Computed values

We ran r2SCAN on ZrPd2Au(100) in I4/mmm, #139 (8.1 Å thick) and found that its γ_surf is 1.9 J/m².

When TiPo(11-20) in P6_3/mmc, #194 (7.4 Å thick) is calculated with LDA, the γ_surf is 0.8 J/m².